First-principles data

| Formula | Space group | Case | Method | Remark | Result |
|---|---|---|---|---|---|
| FeCoGeSi | P2_1 | +1% biaxial strain parallel to (001) | DFT (PBE) | doubtful | density of states within about 0.2 eV of the Fermi level 0.348 states/eV per atom; spin polarisation near the Fermi level -47.79 % |
| tantalum tungsten oxide TaWO4 | Cmmm | - | r2SCAN meta-GGA | - | density of states within about 0.2 eV of the Fermi level 0.401 states/eV per atom |
| tungsten titanium selenide WTi2Se6 | C2/m | - | r²SCAN+rVV10 | - | density of states within about 0.2 eV of the Fermi level 0.504 states/eV per atom |
| europium iridium germanide EuIr2Ge2 | I4/mmm | - | DFT (PBE) | doubtful | density of states within about 0.2 eV of the Fermi level 0.746 states/eV per atom; spin polarisation near the Fermi level 57.18 % |
| ReSSe | R3m | at the lattice parameters of WSSe | PBE+D3(BJ) | - | density of states within about 0.2 eV of the Fermi level 0.900 states/eV per atom; mean Fermi velocity 2.692 10⁵ m/s |
| bismuth titanium oxide BiTiO3 | R3m | - | LDA+U | - | density of states within about 0.2 eV of the Fermi level 0.631 states/eV per atom |
| calcium indium vanadium oxide Ca2InVO6 | P4/mmm | - | r2SCAN meta-GGA | - | density of states within about 0.2 eV of the Fermi level 0.072 states/eV per atom |
| Zr2Ge2PI | P4mm | - | DFT (PBE) | doubtful | density of states within about 0.2 eV of the Fermi level 0.217 states/eV per atom |
| CuZr | Cm | - | DFT (PBEsol) | - | density of states within about 0.2 eV of the Fermi level 1.002 states/eV per atom |
| Cd3PBi | P3m1 | at 2 GPa | DFT (PBE) | - | density of states within about 0.2 eV of the Fermi level 0.310 states/eV per atom |
| TaWC2 | R-3m | - | DFT (PBE) | - | density of states within about 0.2 eV of the Fermi level 0.368 states/eV per atom; mean Fermi velocity 7.544 10⁵ m/s |
| SnAs2Se4 | I-4m2 | - | r2SCAN meta-GGA | - | density of states within about 0.2 eV of the Fermi level 0.246 states/eV per atom |